First-principles data

Task: estimate the r2SCAN ΔSCF on r2SCAN+rVV10 geometries result for a Mo atom (bonded to 2 O and 2 Cl, and to O of the surface) of intact adsorbed MoO2Cl2 on bare wurtzite ZnO(10-10) (coverage 0.75 per nm²) (remark: not checked against measurements; partly dissociated, with a bond stretched by over 18%; at best metastable, as a reacted form is lower; less sure for a transition metal in a compound).
Answer: ΔE_initial(Mo 3d5/2) relative to Mo bonded to 2 O and 2 Cl in MoO2Cl2(g) -0.06 eV